{"formula": "La2ZrO5", "sg": "Cmcm", "xc": "HISS", "theoretical width of the largest electronic gap close to EF [eV]": 5.810, "theoretical energy of the lowest unoccupied state relative to the highest occupied state [eV]": 5.810}
{"formula": "Mg2ScNbO6", "sg": "No. 146", "case": "Sn_Nb center, 1 of 4 replaced", "xc": "HSE12s", "remark": "doubtful: the run may have ended in a false, metastable or unconverged electronic or spin state", "theoretical width of the largest electronic gap close to EF [eV]": 5.306, "theoretical energy of the lowest unoccupied state relative to the highest occupied state [eV]": 0.000, "max. atomic spin moment ms [μ_B]": 0.236}
{"formula": "KAg2VO4", "sg": "No. 121", "xc": "HSE06", "theoretical width of the largest electronic gap close to EF [eV]": 2.583, "theoretical energy of the lowest unoccupied state relative to the highest occupied state [eV]": 2.583}
{"formula": "ZnO", "sg": "No. 160", "case": "N_O center (site 3 of 4), x_N = 25%", "xc": "DD-r2SCANH", "remark": "doubtful", "theoretical width of the largest electronic gap close to EF [eV]": 0.883, "total magnetic moment per cell [μ_B]": 0.360, "max. atomic spin moment ms [μ_B]": 0.230, "measured": "undoped ZnO (wurtzite, P63mc): band gap 3.2 eV"}
{"formula": "CdZn3S3Se", "sg": "No. 38", "case": "Li_i[0] center, calculated in a cell of 32 atoms", "xc": "r2SCAN", "theoretical width of the largest electronic gap close to EF [eV]": 1.596, "theoretical energy of the lowest unoccupied state relative to the highest occupied state [eV]": 0.000}
{"formula": "alpha-SrSiO3", "sg": "C2/c", "case": "Ba substituting for Sr (site 1 of 2), 1 in 6", "xc": "evGW0@PBEsol", "theoretical width of the largest electronic gap close to EF [eV]": 7.224, "theoretical energy of the lowest unoccupied state relative to the highest occupied state [eV]": 7.224}
{"formula": "CsCeCdSe3", "sg": "Cmcm", "case": "Ba substituting for Cs, 1 in 6", "xc": "HSE06", "remark": "doubtful", "theoretical width of the largest electronic gap close to EF [eV]": 2.794, "measured": "undoped CsCeCdSe3 (orthorhombic, Cmcm): band gap 2.4 eV"}
{"formula": "Cu2ZnSiS4", "sg": "Pmn21", "case": "B substituting for Zn, 1 in 4", "xc": "r2SCAN+D4", "theoretical width of the largest electronic gap close to EF [eV]": 1.148, "theoretical energy of the lowest unoccupied state relative to the highest occupied state [eV]": 0.000, "measured": "undoped Cu2ZnSiS4 (wurtz-stannite, Pmn21): band gap 3.1 eV (indirect, E parallel to c, extrapolated to 0 K)"}
{"formula": "Tl4Br3At", "sg": "No. 65", "xc": "r2SCAN-L", "theoretical width of the largest electronic gap close to EF [eV]": 2.136, "theoretical energy of the lowest unoccupied state relative to the highest occupied state [eV]": 2.136}
{"formula": "YGe2TaO8", "sg": "No. 119", "xc": "DD-RSH-CAM", "theoretical width of the largest electronic gap close to EF [eV]": 6.541, "theoretical energy of the lowest unoccupied state relative to the highest occupied state [eV]": 6.541}
{"formula": "AgF2H", "sg": "No. 166", "case": "V_H[0] center, calculated in a cell of 32 atoms", "xc": "HSE06", "theoretical width of the largest electronic gap close to EF [eV]": 3.031, "theoretical energy of the lowest unoccupied state relative to the highest occupied state [eV]": 0.000, "total magnetic moment per cell [μ_B]": 1, "max. atomic spin moment ms [μ_B]": 0.116}
{"formula": "Cd2Si2P3As", "sg": "No. 5", "case": "Sn_Si center, x_Sn = 8.33%", "xc": "r2SCAN", "theoretical width of the largest electronic gap close to EF [eV]": 1.546, "theoretical energy of the lowest unoccupied state relative to the highest occupied state [eV]": 1.546}
{"formula": "Tl2CuAsO4", "sg": "No. 4", "case": "V_Tl[0] center (3-fold site), calculated in a cell of 32 atoms", "xc": "DD-RSH-CAM", "remark": "doubtful", "theoretical width of the largest electronic gap close to EF [eV]": 2.428}
{"formula": "CeFe4B4", "sg": "No. 86", "case": "Os_Fe center, x_Os = 6.25%", "xc": "r2SCANh", "theoretical width of the largest electronic gap close to EF [eV]": 0.648, "theoretical energy of the lowest unoccupied state relative to the highest occupied state [eV]": 0.648}
{"formula": "Ba2Ca2As2O", "sg": "No. 139", "xc": "r2SCAN+D4", "theoretical width of the largest electronic gap close to EF [eV]": 0.834, "theoretical energy of the lowest unoccupied state relative to the highest occupied state [eV]": 0.834}
{"formula": "MgPb2SSe2", "sg": "No. 44", "case": "In_Pb center (site 2 of 2), x_In = 25%", "xc": "HSE06", "theoretical width of the largest electronic gap close to EF [eV]": 0.517, "theoretical energy of the lowest unoccupied state relative to the highest occupied state [eV]": 0.000}
{"formula": "CsCl-type KF", "case": "S_F center, 1 of 16 replaced", "xc": "ωB97X", "remark": "doubtful", "theoretical width of the largest electronic gap close to EF [eV]": 5.565, "measured": "undoped KF (phase not stated): band gap 10.8 eV (single crystal, direct)"}
{"formula": "1T-PtS2", "case": "Pd_Pt center, x_Pd = 11.1%", "xc": "LDA", "theoretical width of the largest electronic gap close to EF [eV]": 0.302, "theoretical energy of the lowest unoccupied state relative to the highest occupied state [eV]": 0.302, "measured": "undoped PtS2 (P-3m1): band gap 0.95 eV"}
{"formula": "cubic Hf3N4", "sg": "No. 220", "case": "Ba_Hf center, 1 of 12 replaced", "xc": "HSE06", "theoretical width of the largest electronic gap close to EF [eV]": 2.284, "theoretical energy of the lowest unoccupied state relative to the highest occupied state [eV]": 2.284, "measured": "undoped Hf3N4 (cubic (c-Hf3N4), I-43d): band gap 1.8 eV"}
{"formula": "BeCd3Zn2Te6", "sg": "No. 1", "xc": "HSE06", "theoretical width of the largest electronic gap close to EF [eV]": 1.976, "theoretical energy of the lowest unoccupied state relative to the highest occupied state [eV]": 1.976}
{"formula": "HfSiO4", "sg": "No. 141", "case": "Pd_Si center, 1 of 8 replaced", "xc": "HSE06", "theoretical width of the largest electronic gap close to EF [eV]": 3.637, "theoretical energy of the lowest unoccupied state relative to the highest occupied state [eV]": 2.757, "measured": "undoped HfSiO4 (amorphous): band gap 6.0 eV"}
{"formula": "Ga6Al2NP7", "sg": "No. 160", "case": "Se_P center (site 3 of 7), 1 of 21 replaced", "xc": "HSE06", "remark": "doubtful: the k-mesh, or the interpolation on it, may be too coarse", "theoretical width of the largest electronic gap close to EF [eV]": 0.664}
{"formula": "KSb2Se4", "sg": "No. 2", "xc": "HLE17", "theoretical width of the largest electronic gap close to EF [eV]": 1.367, "theoretical energy of the lowest unoccupied state relative to the highest occupied state [eV]": 1.367}
{"formula": "Y2Sc2In3N7", "sg": "No. 160", "xc": "HSE06", "theoretical width of the largest electronic gap close to EF [eV]": 2.160, "theoretical energy of the lowest unoccupied state relative to the highest occupied state [eV]": 2.160}